{"compound": "aqueous [PbCl2(H2O)]", "system": "trigonal pyramidal, singlet", "method": "B3LYP-D4/C-PCM with 12 explicit outer waters", "mean distance from lead to the coordinated chlorine atoms [Å]": 2.710, "average Pb–OH₂ bond length [Å]": 2.433, "number of H-bonds donated by the solute to the outer waters": 2, "total number of HBs accepted from the outer solvating waters": 4}